First-principles data

At the HSE06 level, monoclinic HfO2 of space group P21/c doped with Al (12.5% of cation sites) and Ti (6.25% of cation sites), compensated by vacancies on 3.12% of O sites (relaxed lattice parameters and positions (zero stress), one Hf26Al4Ti2O62 SQS, no configurational averaging) (remark: not checked against measurements) shows an ε∞ (mean) of 4.18.

According to optB88-vdW//rev-vdW-DF2, atomic N adsorbed on Ru(0001) precovered with 5.9 N per nm² (1.02 nm² cell) (remark: the same calculation in rev-vdW-DF2 missed its lab check on clean surfaces) has a formation energy referenced to gas-phase NH3 and H2 of 0.70 eV and a change in adsorption energy relative to the clean surface (positive = weaker binding) of 1.07 eV.

At the r2SCAN on HSE06 geometries level, an interstitial H atom adjacent to a Cl-for-C substitution in 4H-SiC (4H polytype, charge +1, spin 1/2, on the quasi-cubic site of C, about C1 symmetry, nucleus: C with 4 Si at 1.83 to 1.90 Å, 1.83 Å from the atom with the most spin) (remark: in a test radical the isotropic part was over 25% off the all-electron value) shows an isotropic ¹³C hyperfine coupling constant of 36.0 MHz and an anisotropic ¹³C HFC A_aniso (A∥ = A_iso + 2A_aniso) of 1.83 MHz.

At the PBEsol level, the band of the Si-H stretch of SiH bonded to three Si (4 modes per cell) at the reacting site after the step Si-H* + MoCl5 → Si-MoCl4* + HCl on 2×1-reconstructed (100) face of silicon with one hydrogen atom chemisorbed on every dimer atom (1.2 nm² supercell) (remark: not checked against measurements; the product may have lower forms) shows an integrated IR absorption intensity per cell, polarised along the surface normal of 15 km/mol.

At the PBEsol (partly with r2SCAN force constants) + T-matrix and Boltzmann transport level, an interstitial Cl atom in w-AlN (net charge +1 per defect, number density 1 x 10^20/cm^3, scattering by free charge carriers excluded) (remark: the same calculation in r2SCAN missed its lab check on dopants that give free carriers; the defect's scattering is probably a little low) shows an average inverse phonon lifetime due to defects at 2 THz of 1.1 ns⁻¹, an average inverse phonon lifetime due to defects at 3 THz of 9.9 ns⁻¹, an average inverse phonon lifetime due to defects at 4 THz of 150 ns⁻¹, an average inverse phonon lifetime due to defects at 6 THz of 140 ns⁻¹, an average inverse phonon lifetime due to defects at 8 THz of 150 ns⁻¹ and an average inverse phonon lifetime due to defects at 12 THz of 140 ns⁻¹.

At the optB88-vdW//rev-vdW-DF2 level, the reaction TiCpCl3* + H* → TiCpCl2* + HCl* on Si-terminated C54-TiSi2(111) (remark: this method puts whole depositions too far uphill) shows a ΔE of reaction with adsorbates at infinite separation of 0.85 eV.

At the r2SCAN+rVV10 level, SiH3(NiPr2) adsorbed on Mo(110), with half a layer of O in threefold hollows (2×1) (coverage 0.89 per nm², reacted: split into SiC6H16N (on O) and H (on Mo), 1 Si-H bond opened) (remark: not checked against measurements; other products may be lower) shows a reactive adsorption energy relative to the gas-phase molecule (negative = exothermic) of -2.20 eV.

According to r2SCAN-D4//ωB97X-D3(BJ), the gas-phase dissociative electron attachment e⁻ + Cu(dmap)2 → Cu(dmap) + dmap⁻ (dmap: 1-dimethylamino-2-propoxo) (remark: not checked against measurements) has a 0 K thermochemical threshold energy of 2.24 eV.